Computed values

Calculations on a surface Al atom (bonded to 7 Al, and to Cl and W of the adsorbate; 0.3 Å above the adsorbate-free surface's top heavy atom) beside intact adsorbed WCl5 on adsorbate-free Al(111) (surface coverage 0.91 nm⁻²) with r²SCAN+rVV10 (remark: may be in another magnetic state) yield a shortest Al-Al bond distance of 2.77 Å, a d_max(Al–Al) of 3.02 Å, a d(Al–Cl_ads) of 2.28 Å and a d(Al–W_ads) of 3.08 Å.